At the DFT-LDA level, strontium-doped Hf₀.₅Zr₀.₅O₂ in the polar Pca2_1 phase, Sr on 3.12% of cation sites with compensating V_O on 1.56% of O sites ((111) film at -2% biaxial strain, one quasi-random Zr16Hf15SrO63 cell, uniform polarization reversal with the polar and spacer layers swapping roles) (remark: not checked against measurements) shows a ferroelectric switching energy barrier of 46.0 meV per formula unit, a ΔE between final and initial polarization states, E_final − E_initial, with dopants kept on their original sites of 34.0 meV per formula unit and a spontaneous polarization P_s (half the switched charge along c) of 53.5 μC/cm2. At the r2SCAN+rVV10 level, polar orthorhombic (Pca21) HfO2 with Sc on 6.25% of the cation sites and compensating vacancies on 1.56% of the O sites ((001) film at 0% biaxial strain, one quasi-random Hf30Sc2O63 cell, lowest unconstrained path found for polarization reversal in 32 formula units) (remark: not checked against measurements; the path passes a structure below both polar states) shows a ferroelectric switching energy barrier of 33.2 meV per formula unit.